Relaxed structures from a DFT study of the etch step CCl4(g) → CCl3 (on 2 Al) + Cl (on 1 Al), where the CCl3 is held only through its Cl, with no bond from its C to the surface (CCl4 breaking its C-Cl bond) on bare AlN(10-10)

They can include metastable forms, forms that only their symmetry keeps from distorting, and reference structures, such as a clean host or a free molecule. Many lattices were held, and may come from another functional. Learned potentials proposed many of the starting structures, and made any amorphous part.

A slab (48 Al, 1 C, 4 Cl and 48 N atoms), relaxed in r2SCAN+rVV10 with the first 48 atoms held:
101
Lattice="10.556 0 0 -4.6852 8.7729 0 0 0 27.5" pbc="T T F"
N 8.3 0.931 6.001
N 0.482 2.393 6
N 3.22 3.856 6
N 5.958 5.318 6
N -1.861 6.78 6
N 0.877 8.242 6
Al 1.306 0.851 6.201
Al 4.044 2.313 6.201
Al 6.782 3.775 6.202
Al -1.037 5.237 6.201
Al 1.701 6.699 6.201
Al 4.439 8.161 6.201
Al 6.656 0.716 6.763
N 3.024 0.928 6.84
Al -1.162 2.178 6.763
N 5.762 2.39 6.84
Al 1.576 3.64 6.763
N -2.057 3.853 6.84
Al 4.313 5.102 6.763
N 0.681 5.315 6.84
Al -3.505 6.564 6.763
N 3.419 6.777 6.84
Al -0.767 8.026 6.763
N -4.399 8.239 6.84
N 6.92 0.221 8.64
N -0.898 1.683 8.64
N 1.84 3.146 8.64
N 4.577 4.608 8.64
N -3.241 6.07 8.64
N -0.503 7.532 8.64
Al -0.009 0.019 8.68
Al 2.728 1.482 8.68
Al 5.466 2.944 8.681
Al -2.352 4.406 8.681
Al 0.386 5.868 8.68
Al 3.124 7.33 8.68
Al 5.277 0.003 9.512
N 1.644 0.218 9.535
Al 8.015 1.465 9.512
N 4.381 1.68 9.535
Al 0.197 2.927 9.512
N 7.119 3.143 9.536
Al 2.934 4.389 9.512
N -0.699 4.605 9.535
Al 5.673 5.851 9.512
N 2.039 6.067 9.535
Al -2.146 7.314 9.512
N 4.777 7.529 9.535
Al 1.369 0.733 11.344
N 8.288 0.947 11.321
Al 4.106 2.195 11.344
N 0.473 2.41 11.319
Al 6.842 3.66 11.344
N 3.212 3.874 11.322
Al -0.976 5.124 11.341
N 5.951 5.338 11.322
Al 1.761 6.585 11.343
N -1.87 6.797 11.317
Al 4.501 8.044 11.345
N 0.863 8.259 11.321
Al 6.634 0.748 12.172
N 3.01 0.955 12.213
Al -1.179 2.208 12.17
N 5.75 2.415 12.216
Al 1.559 3.67 12.17
N -2.066 3.873 12.213
Al 4.298 5.138 12.172
N 0.669 5.333 12.213
Al -3.518 6.606 12.183
N 3.404 6.8 12.216
Al -0.795 8.059 12.183
N -4.415 8.266 12.213
N 6.93 0.196 14.011
N -0.882 1.661 14.012
N 1.848 3.119 14.012
N 4.593 4.585 14.011
N -3.228 6.049 14.002
N -0.493 7.509 14.002
Al 2.741 1.432 14.09
Al 5.483 2.91 14.092
Al 8.205 4.375 14.071
Al 0.411 5.849 14.07
Al 3.142 7.297 14.091
Al -4.661 8.754 14.091
Al 5.207 0.119 14.641
Al 7.952 1.58 14.641
Al 0.133 3.045 14.645
Al 2.874 4.504 14.641
Al 5.614 5.975 14.642
Al -2.188 7.392 14.754
N 1.661 0.186 14.856
N 4.387 1.667 14.857
N 7.131 3.124 14.856
N -0.697 4.6 14.851
N 2.047 6.046 14.855
N 4.783 7.517 14.857
Cl -1.556 6.206 16.851
Cl 3.319 0.155 17.956
Cl -3.917 7.545 17.986
C -2.18 7.389 18.172
Cl -1.766 6.663 19.72

A slab (48 Al, 1 C, 4 Cl and 48 N atoms), relaxed in r2SCAN+rVV10 with the first 48 atoms held:
101
Lattice="10.556 0 0 -4.6852 8.7729 0 0 0 27.5" pbc="T T F"
N 8.3 0.931 6.001
N 0.482 2.393 6
N 3.22 3.856 6
N 5.958 5.318 6
N -1.861 6.78 6
N 0.877 8.242 6
Al 1.306 0.851 6.201
Al 4.044 2.313 6.201
Al 6.782 3.775 6.202
Al -1.037 5.237 6.201
Al 1.701 6.699 6.201
Al 4.439 8.161 6.201
Al 6.656 0.716 6.763
N 3.024 0.928 6.84
Al -1.162 2.178 6.763
N 5.762 2.39 6.84
Al 1.576 3.64 6.763
N -2.057 3.853 6.84
Al 4.313 5.102 6.763
N 0.681 5.315 6.84
Al -3.505 6.564 6.763
N 3.419 6.777 6.84
Al -0.767 8.026 6.763
N -4.399 8.239 6.84
N 6.92 0.221 8.64
N -0.898 1.683 8.64
N 1.84 3.146 8.64
N 4.577 4.608 8.64
N -3.241 6.07 8.64
N -0.503 7.532 8.64
Al -0.009 0.019 8.68
Al 2.728 1.482 8.68
Al 5.466 2.944 8.681
Al -2.352 4.406 8.681
Al 0.386 5.868 8.68
Al 3.124 7.33 8.68
Al 5.277 0.003 9.512
N 1.644 0.218 9.535
Al 8.015 1.465 9.512
N 4.381 1.68 9.535
Al 0.197 2.927 9.512
N 7.119 3.143 9.536
Al 2.934 4.389 9.512
N -0.699 4.605 9.535
Al 5.673 5.851 9.512
N 2.039 6.067 9.535
Al -2.146 7.314 9.512
N 4.777 7.529 9.535
Al 1.37 0.732 11.339
N 8.285 0.946 11.321
Al 4.11 2.199 11.337
N 0.473 2.41 11.321
Al 6.841 3.663 11.346
N 3.216 3.877 11.321
Al -0.976 5.124 11.346
N 5.953 5.341 11.324
Al 1.761 6.588 11.345
N -1.868 6.796 11.314
Al 4.497 8.043 11.337
N 0.861 8.259 11.324
Al 6.629 0.746 12.175
N 3.019 0.95 12.196
Al 9.369 2.216 12.163
N 5.745 2.415 12.224
Al 1.558 3.682 12.163
N 8.483 3.876 12.214
Al 4.303 5.141 12.174
N 0.671 5.342 12.214
Al -3.501 6.598 12.2
N 3.409 6.804 12.225
Al -0.795 8.042 12.2
N 6.142 8.256 12.197
N 6.926 0.201 14.021
Al 2.759 1.446 14.038
N 9.665 1.645 13.996
N 1.868 3.119 13.995
N 4.592 4.592 14.019
N -3.219 6.064 14.014
N -0.508 7.511 14.014
Al 5.876 8.749 14.038
Al 5.482 2.916 14.097
Al -2.34 4.39 14.096
Al 0.393 5.849 14.096
Al 3.137 7.302 14.097
Al 7.946 1.597 14.629
Al 0.142 3.03 14.607
Al 2.866 4.519 14.628
Al 5.202 0.1 14.658
Al 5.636 5.966 14.656
N 1.659 0.192 14.752
N -0.676 4.562 14.817
N 4.382 1.663 14.869
N 7.123 3.135 14.861
N 2.045 6.058 14.862
Al -2.171 7.364 14.902
N 4.793 7.517 14.869
Cl -1.934 6.915 17.02
Cl -0.074 0.299 17.314
Cl 2.415 1.673 17.336
C 1.308 0.725 18.122
Cl 1.663 0.063 19.616

A slab (48 Al, 1 C, 4 Cl and 48 N atoms), relaxed in r2SCAN+rVV10 with the first 48 atoms held:
101
Lattice="10.556 0 0 -4.6852 8.7729 0 0 0 27.5" pbc="T T F"
N 8.3 0.931 6.001
N 0.482 2.393 6
N 3.22 3.856 6
N 5.958 5.318 6
N -1.861 6.78 6
N 0.877 8.242 6
Al 1.306 0.851 6.201
Al 4.044 2.313 6.201
Al 6.782 3.775 6.202
Al -1.037 5.237 6.201
Al 1.701 6.699 6.201
Al 4.439 8.161 6.201
Al 6.656 0.716 6.763
N 3.024 0.928 6.84
Al -1.162 2.178 6.763
N 5.762 2.39 6.84
Al 1.576 3.64 6.763
N -2.057 3.853 6.84
Al 4.313 5.102 6.763
N 0.681 5.315 6.84
Al -3.505 6.564 6.763
N 3.419 6.777 6.84
Al -0.767 8.026 6.763
N -4.399 8.239 6.84
N 6.92 0.221 8.64
N -0.898 1.683 8.64
N 1.84 3.146 8.64
N 4.577 4.608 8.64
N -3.241 6.07 8.64
N -0.503 7.532 8.64
Al -0.009 0.019 8.68
Al 2.728 1.482 8.68
Al 5.466 2.944 8.681
Al -2.352 4.406 8.681
Al 0.386 5.868 8.68
Al 3.124 7.33 8.68
Al 5.277 0.003 9.512
N 1.644 0.218 9.535
Al 8.015 1.465 9.512
N 4.381 1.68 9.535
Al 0.197 2.927 9.512
N 7.119 3.143 9.536
Al 2.934 4.389 9.512
N -0.699 4.605 9.535
Al 5.673 5.851 9.512
N 2.039 6.067 9.535
Al -2.146 7.314 9.512
N 4.777 7.529 9.535
Al 1.372 0.733 11.339
N 8.285 0.945 11.321
Al 4.11 2.197 11.338
N 0.474 2.41 11.321
Al 6.842 3.663 11.346
N 3.216 3.876 11.32
Al -0.975 5.124 11.346
N 5.953 5.341 11.323
Al 1.76 6.588 11.346
N -1.867 6.796 11.314
Al 4.497 8.042 11.337
N 0.861 8.259 11.325
Al 6.629 0.746 12.175
N 3.019 0.948 12.198
Al 9.369 2.216 12.163
N 5.747 2.414 12.223
Al 1.558 3.682 12.164
N 8.484 3.875 12.214
Al 4.303 5.14 12.173
N 0.672 5.342 12.216
Al -3.5 6.597 12.197
N 3.409 6.803 12.225
Al -0.795 8.042 12.204
N 6.143 8.254 12.195
N 6.927 0.199 14.023
Al 2.761 1.445 14.042
N 9.664 1.642 13.995
N 1.868 3.117 13.994
N 4.594 4.59 14.016
N -3.216 6.063 14.01
N -0.508 7.51 14.022
Al 5.88 8.749 14.033
Al 5.482 2.913 14.096
Al -2.337 4.39 14.096
Al 0.394 5.847 14.1
Al 3.134 7.298 14.095
Al 7.945 1.599 14.627
Al 0.144 3.026 14.61
Al 2.868 4.514 14.629
Al 5.201 0.104 14.661
Al 5.642 5.956 14.653
N 1.657 0.195 14.756
N -0.674 4.559 14.819
N 4.382 1.664 14.868
N 7.123 3.136 14.861
N 2.048 6.053 14.863
Al -2.174 7.365 14.906
N 4.796 7.509 14.861
Cl -1.986 6.895 17.023
Cl 10.283 0.153 17.242
Cl 2.134 1.655 17.393
C 1.042 0.646 18.123
Cl -3.285 8.718 19.599

A slab (48 Al, 1 C, 4 Cl and 48 N atoms), relaxed in r2SCAN+rVV10 with the first 48 atoms held:
101
Lattice="10.556 0 0 -4.6852 8.7729 0 0 0 27.5" pbc="T T F"
N 8.3 0.931 6.001
N 0.482 2.393 6
N 3.22 3.856 6
N 5.958 5.318 6
N -1.861 6.78 6
N 0.877 8.242 6
Al 1.306 0.851 6.201
Al 4.044 2.313 6.201
Al 6.782 3.775 6.202
Al -1.037 5.237 6.201
Al 1.701 6.699 6.201
Al 4.439 8.161 6.201
Al 6.656 0.716 6.763
N 3.024 0.928 6.84
Al -1.162 2.178 6.763
N 5.762 2.39 6.84
Al 1.576 3.64 6.763
N -2.057 3.853 6.84
Al 4.313 5.102 6.763
N 0.681 5.315 6.84
Al -3.505 6.564 6.763
N 3.419 6.777 6.84
Al -0.767 8.026 6.763
N -4.399 8.239 6.84
N 6.92 0.221 8.64
N -0.898 1.683 8.64
N 1.84 3.146 8.64
N 4.577 4.608 8.64
N -3.241 6.07 8.64
N -0.503 7.532 8.64
Al -0.009 0.019 8.68
Al 2.728 1.482 8.68
Al 5.466 2.944 8.681
Al -2.352 4.406 8.681
Al 0.386 5.868 8.68
Al 3.124 7.33 8.68
Al 5.277 0.003 9.512
N 1.644 0.218 9.535
Al 8.015 1.465 9.512
N 4.381 1.68 9.535
Al 0.197 2.927 9.512
N 7.119 3.143 9.536
Al 2.934 4.389 9.512
N -0.699 4.605 9.535
Al 5.673 5.851 9.512
N 2.039 6.067 9.535
Al -2.146 7.314 9.512
N 4.777 7.529 9.535
Al 1.368 0.733 11.344
N 8.289 0.947 11.322
Al 4.106 2.195 11.344
N 0.473 2.41 11.32
Al 6.843 3.661 11.344
N 3.212 3.873 11.322
Al -0.976 5.124 11.341
N 5.951 5.338 11.322
Al 1.761 6.585 11.343
N -1.87 6.797 11.317
Al 4.501 8.044 11.344
N 0.863 8.259 11.321
Al 6.634 0.749 12.172
N 3.01 0.955 12.212
Al -1.18 2.209 12.17
N 5.75 2.415 12.216
Al 1.559 3.67 12.17
N -2.066 3.874 12.214
Al 4.298 5.138 12.172
N 0.668 5.334 12.214
Al -3.518 6.606 12.182
N 3.404 6.8 12.216
Al -0.794 8.059 12.182
N -4.415 8.265 12.212
N 6.93 0.197 14.011
N -0.882 1.662 14.012
N 1.848 3.12 14.012
N 4.593 4.586 14.011
N -3.228 6.05 14.001
N -0.493 7.51 14.001
Al 2.741 1.434 14.088
Al 5.484 2.911 14.091
Al 8.205 4.376 14.073
Al 0.411 5.85 14.073
Al 3.141 7.297 14.091
Al -4.662 8.755 14.089
Al 5.207 0.121 14.64
Al 7.953 1.58 14.642
Al 0.133 3.047 14.645
Al 2.874 4.504 14.641
Al 5.614 5.976 14.641
Al -2.188 7.394 14.751
N 1.66 0.187 14.852
N 4.386 1.669 14.856
N 7.131 3.124 14.857
N -0.697 4.601 14.855
N 2.048 6.046 14.856
N 4.783 7.518 14.857
Cl -1.574 6.242 16.861
Cl 3.31 0.204 17.929
Cl -3.937 7.617 17.95
C -2.205 7.45 18.16
Cl -1.816 6.741 19.722

A slab (48 Al, 1 C, 4 Cl and 48 N atoms), relaxed in r2SCAN+rVV10 with the first 48 atoms held:
101
Lattice="10.556 0 0 -4.6852 8.7729 0 0 0 27.5" pbc="T T F"
N 8.3 0.931 6.001
N 0.482 2.393 6
N 3.22 3.856 6
N 5.958 5.318 6
N -1.861 6.78 6
N 0.877 8.242 6
Al 1.306 0.851 6.201
Al 4.044 2.313 6.201
Al 6.782 3.775 6.202
Al -1.037 5.237 6.201
Al 1.701 6.699 6.201
Al 4.439 8.161 6.201
Al 6.656 0.716 6.763
N 3.024 0.928 6.84
Al -1.162 2.178 6.763
N 5.762 2.39 6.84
Al 1.576 3.64 6.763
N -2.057 3.853 6.84
Al 4.313 5.102 6.763
N 0.681 5.315 6.84
Al -3.505 6.564 6.763
N 3.419 6.777 6.84
Al -0.767 8.026 6.763
N -4.399 8.239 6.84
N 6.92 0.221 8.64
N -0.898 1.683 8.64
N 1.84 3.146 8.64
N 4.577 4.608 8.64
N -3.241 6.07 8.64
N -0.503 7.532 8.64
Al -0.009 0.019 8.68
Al 2.728 1.482 8.68
Al 5.466 2.944 8.681
Al -2.352 4.406 8.681
Al 0.386 5.868 8.68
Al 3.124 7.33 8.68
Al 5.277 0.003 9.512
N 1.644 0.218 9.535
Al 8.015 1.465 9.512
N 4.381 1.68 9.535
Al 0.197 2.927 9.512
N 7.119 3.143 9.536
Al 2.934 4.389 9.512
N -0.699 4.605 9.535
Al 5.673 5.851 9.512
N 2.039 6.067 9.535
Al -2.146 7.314 9.512
N 4.777 7.529 9.535
Al 1.365 0.739 11.333
N 8.291 0.947 11.324
Al 4.113 2.199 11.336
N 0.47 2.41 11.323
Al 6.84 3.661 11.344
N 3.211 3.872 11.323
Al -0.975 5.123 11.342
N 5.95 5.341 11.323
Al 1.761 6.59 11.343
N -1.868 6.797 11.313
Al 4.494 8.042 11.336
N 0.864 8.265 11.327
Al 6.64 0.75 12.189
N 3.011 0.944 12.204
Al 9.367 2.218 12.183
N 5.746 2.413 12.218
Al 1.55 3.682 12.171
N 8.483 3.877 12.202
Al 4.299 5.139 12.175
N 0.671 5.344 12.208
Al -3.501 6.592 12.196
N 3.406 6.803 12.219
Al -0.789 8.039 12.198
N -4.406 8.26 12.203
N 6.935 0.202 14.032
Al 2.802 1.497 14.018
N 9.664 1.659 14.014
N 1.856 3.122 14.008
N 4.591 4.583 14.013
N -3.218 6.054 14.004
N -0.5 7.508 14.012
Al 5.805 8.742 14.019
Al 5.494 2.913 14.094
Al 8.216 4.375 14.07
Al 0.4 5.842 14.083
Al 3.139 7.296 14.095
N 1.681 0.149 14.634
Al 2.872 4.516 14.639
Al 5.209 0.102 14.659
Al 7.952 1.581 14.717
Al 0.136 3.042 14.679
Al 5.636 5.955 14.653
N 7.127 3.139 14.849
N -0.693 4.588 14.816
N 4.394 1.661 14.867
N 2.045 6.053 14.859
Al -2.131 7.282 14.902
N 4.792 7.496 14.858
Cl -2.054 7.111 17.043
Cl 0.537 2.221 17.111
Cl 8.462 0.996 17.2
C -1.178 2.461 17.298
Cl -1.704 3.696 18.286

A slab (48 Al, 1 C, 4 Cl and 48 N atoms), relaxed in r2SCAN+rVV10 with the first 48 atoms held:
101
Lattice="10.556 0 0 -4.6852 8.7729 0 0 0 27.5" pbc="T T F"
N 8.3 0.931 6.001
N 0.482 2.393 6
N 3.22 3.856 6
N 5.958 5.318 6
N -1.861 6.78 6
N 0.877 8.242 6
Al 1.306 0.851 6.201
Al 4.044 2.313 6.201
Al 6.782 3.775 6.202
Al -1.037 5.237 6.201
Al 1.701 6.699 6.201
Al 4.439 8.161 6.201
Al 6.656 0.716 6.763
N 3.024 0.928 6.84
Al -1.162 2.178 6.763
N 5.762 2.39 6.84
Al 1.576 3.64 6.763
N -2.057 3.853 6.84
Al 4.313 5.102 6.763
N 0.681 5.315 6.84
Al -3.505 6.564 6.763
N 3.419 6.777 6.84
Al -0.767 8.026 6.763
N -4.399 8.239 6.84
N 6.92 0.221 8.64
N -0.898 1.683 8.64
N 1.84 3.146 8.64
N 4.577 4.608 8.64
N -3.241 6.07 8.64
N -0.503 7.532 8.64
Al -0.009 0.019 8.68
Al 2.728 1.482 8.68
Al 5.466 2.944 8.681
Al -2.352 4.406 8.681
Al 0.386 5.868 8.68
Al 3.124 7.33 8.68
Al 5.277 0.003 9.512
N 1.644 0.218 9.535
Al 8.015 1.465 9.512
N 4.381 1.68 9.535
Al 0.197 2.927 9.512
N 7.119 3.143 9.536
Al 2.934 4.389 9.512
N -0.699 4.605 9.535
Al 5.673 5.851 9.512
N 2.039 6.067 9.535
Al -2.146 7.314 9.512
N 4.777 7.529 9.535
Al 1.368 0.732 11.344
N 8.284 0.946 11.323
Al 4.108 2.195 11.342
N 0.47 2.41 11.32
Al 6.844 3.66 11.345
N 3.213 3.874 11.318
Al -0.977 5.124 11.342
N 5.953 5.339 11.325
Al 1.761 6.588 11.34
N -1.869 6.798 11.319
Al 4.501 8.046 11.342
N 0.864 8.259 11.322
Al 6.627 0.746 12.183
N 3.011 0.955 12.206
Al 9.37 2.212 12.17
N 5.75 2.416 12.216
Al 1.558 3.673 12.164
N -2.069 3.879 12.218
Al 4.299 5.136 12.167
N 0.672 5.338 12.21
Al -3.514 6.603 12.185
N 3.406 6.799 12.214
Al -0.791 8.061 12.187
N 6.142 8.261 12.213
N 6.921 0.194 14.024
N 9.663 1.655 14.003
N 1.858 3.125 13.997
N 4.593 4.583 14.006
N -3.22 6.054 14.028
N -0.506 7.507 14.004
Al 2.753 1.445 14.073
Al 5.483 2.9 14.09
Al -2.33 4.375 14.095
Al 0.391 5.835 14.069
Al 3.149 7.308 14.078
Al -4.671 8.761 14.085
Al 7.946 1.583 14.642
Al 0.141 3.032 14.63
Al 2.876 4.504 14.629
Al 5.612 5.97 14.635
Al 5.208 0.092 14.713
Al -2.206 7.435 14.726
N 1.648 0.224 14.843
N 2.051 6.054 14.846
N 4.39 1.659 14.852
N 7.127 3.13 14.861
N -0.677 4.576 14.851
N 4.788 7.513 14.858
Cl 0.79 7.385 16.942
Cl -2.026 6.744 17.244
Cl 3.591 0.642 17.992
C -0.675 7.738 17.975
Cl -0.384 7.109 19.587

A slab (48 Al, 1 C, 4 Cl and 48 N atoms), relaxed in r2SCAN+rVV10 with the first 48 atoms held:
101
Lattice="10.556 0 0 -4.6852 8.7729 0 0 0 27.5" pbc="T T F"
N 8.3 0.931 6.001
N 0.482 2.393 6
N 3.22 3.856 6
N 5.958 5.318 6
N -1.861 6.78 6
N 0.877 8.242 6
Al 1.306 0.851 6.201
Al 4.044 2.313 6.201
Al 6.782 3.775 6.202
Al -1.037 5.237 6.201
Al 1.701 6.699 6.201
Al 4.439 8.161 6.201
Al 6.656 0.716 6.763
N 3.024 0.928 6.84
Al -1.162 2.178 6.763
N 5.762 2.39 6.84
Al 1.576 3.64 6.763
N -2.057 3.853 6.84
Al 4.313 5.102 6.763
N 0.681 5.315 6.84
Al -3.505 6.564 6.763
N 3.419 6.777 6.84
Al -0.767 8.026 6.763
N -4.399 8.239 6.84
N 6.92 0.221 8.64
N -0.898 1.683 8.64
N 1.84 3.146 8.64
N 4.577 4.608 8.64
N -3.241 6.07 8.64
N -0.503 7.532 8.64
Al -0.009 0.019 8.68
Al 2.728 1.482 8.68
Al 5.466 2.944 8.681
Al -2.352 4.406 8.681
Al 0.386 5.868 8.68
Al 3.124 7.33 8.68
Al 5.277 0.003 9.512
N 1.644 0.218 9.535
Al 8.015 1.465 9.512
N 4.381 1.68 9.535
Al 0.197 2.927 9.512
N 7.119 3.143 9.536
Al 2.934 4.389 9.512
N -0.699 4.605 9.535
Al 5.673 5.851 9.512
N 2.039 6.067 9.535
Al -2.146 7.314 9.512
N 4.777 7.529 9.535
Al 1.368 0.733 11.344
N 8.288 0.946 11.32
Al 4.108 2.195 11.343
N 0.472 2.411 11.32
Al 6.842 3.66 11.344
N 3.213 3.874 11.32
Al -0.976 5.123 11.344
N 5.95 5.338 11.323
Al 1.762 6.586 11.343
N -1.87 6.797 11.319
Al 4.5 8.043 11.343
N 0.864 8.259 11.322
Al 6.634 0.748 12.173
N 3.012 0.952 12.211
Al 9.371 2.213 12.167
N 5.75 2.414 12.218
Al 1.558 3.677 12.166
N 8.484 3.876 12.213
Al 4.298 5.138 12.173
N 0.67 5.34 12.212
Al -3.517 6.601 12.184
N 3.405 6.8 12.218
Al -0.79 8.056 12.184
N 6.143 8.261 12.21
N 6.93 0.194 14.012
N 9.666 1.657 14
N 1.857 3.123 14
N 4.595 4.584 14.012
N -3.223 6.051 14.016
N -0.496 7.507 14.014
Al 2.75 1.451 14.076
Al 5.485 2.909 14.095
Al -2.336 4.375 14.087
Al 0.402 5.837 14.083
Al 3.141 7.296 14.093
Al 5.873 8.757 14.075
Al 5.209 0.117 14.648
Al 7.951 1.581 14.64
Al 0.137 3.039 14.627
Al 2.875 4.506 14.638
Al 5.616 5.972 14.647
Al -2.197 7.413 14.732
N 1.645 0.213 14.823
N -0.686 4.581 14.837
N 4.388 1.663 14.857
N 7.13 3.125 14.864
N 2.048 6.047 14.862
N 4.786 7.514 14.857
Cl -2.241 7.559 17.097
Cl 0.265 6.151 17.676
Cl -2.252 4.721 17.884
C -1.409 6.223 18.168
Cl -1.581 6.76 19.834
